{"compound": "Sr3B14F6", "space_group": "Cmcm", "method": "r2SCAN+rVV10", "calculated band gap [eV]": 0.76}
{"compound": "NaCaSb", "space_group": "Pnma", "method": "DFT-HSE06", "calculated band gap [eV]": 1.73}
{"compound": "Ag2CuF4O3S", "space_group": "P1, #1", "method": "DFT-r2SCAN", "calculated band gap [eV]": 1.46}
{"compound": "CuLiMg6O8", "space_group": "Fm-3m, #225", "method": "DFT-HSE06", "calculated band gap [eV]": 2.58}
{"compound": "As8Cs9I6Ta", "space_group": "P4, #75", "method": "DFT-HSE06", "calculated band gap [eV]": 2.88}
{"compound": "InNbSn", "space_group": "Cmce, #64", "method": "DFT-r2SCAN", "calculated band gap [eV]": 0.00}
{"compound": "Ba2HfIrO6", "space_group": "R-3m, #166", "method": "DFT-r2SCAN", "calculated band gap [eV]": 0.00}
{"compound": "Na2W4O13 (sodium tetratungstate)", "space_group": "P-1, #2", "method": "DFT-r2SCAN", "calculated band gap [eV]": 3.33}